Calculations on C_O with added H near the a-HfO2/a-InGa3Zn2O8 interface (a-InGa3Zn2O8 side of interface 2, d = 6.8 Å) with TASK (remark: one site in one model; shallow levels aren't counted; the passivant doesn't stay bonded at the defect; includes a wider rearrangement of the stack) yield a most stable defect charge state with the Fermi energy at the amorphous InGa3Zn2O8 valence-band edge of 7 e and a stable charge state at the CBM of amorphous InGa3Zn2O8 of -1 e.